Calculated properties

In4GaNAs4 (I-4, No. 82) / GGA-PBEsol / heat of formation: -0.14 eV atom⁻¹
BaIr2Sn2 (I4/mmm, No. 139) / PET-MAD-S 1.6 (machine-learned potential) / elastic stiffness constant C44: 43.99 GPa / Poisson's ratio (Voigt–Reuss–Hill average): 0.270 / aggregate compressional wave velocity VP: 3.492 km/s / polycrystalline transverse sound velocity: 1.959 km/s / Debye temperature ΘD from the average sound velocity: 225.0 K
ordered Sn0.6Ge0.4 (Cm, No. 8), As substitutional on Ge (next to 3 Ge and 1 Sn), substituted fraction x = 1/12 / r²SCAN+SOC / DOS within ~0.4 eV of EF: 0.117 states/eV per atom
La2RuSi (R3m, No. 160) / PET-MAD-S 1.6 (machine-learned potential) / elastic stiffness constant C11: 54.74 GPa / elastic stiffness constant C12: 71.65 GPa / elastic stiffness constant C13: 24.14 GPa / elastic stiffness constant C33: 89.60 GPa / elastic stiffness constant C44: 17.29 GPa